Crystal & Symmetry & Case & Functional & Remark & Result \\
\hline
SnGe9Si6 & R3m & neutral Si vacancy (site 4 of 6), 48-atom cell, from the pure elements & DFT (PBEsol) & doubtful: a label or description may not fit the structure that was computed & formation energy E_f 0.93 eV \\
Ca4PtAu & C2/c & (001) surface, 5.5 Å film & DFT (PBEsol) & - & surface energy γ 0.69 J m-2 \\
MoFe3Co & P1 & - & EAM (force field) & - & G_Hill 76.64 GPa; isotropic Young's modulus in the Voigt–Reuss–Hill (VRH) scheme 201.8 GPa; Poisson's ratio (Hill) 0.317; longitudinal sound velocity vl (polycrystalline) 5.732 km/s; vt (polycrystal) 2.970 km/s; Debye temperature (elastic) 428.5 K \\
TaCu2Al & P4mm & Cd substituting for Al, 1 in 8 & r2SCAN+D3(BJ) & - & mean density of states in a window of roughly ±0.4 eV centred on EF 0.385 states/eV per atom \\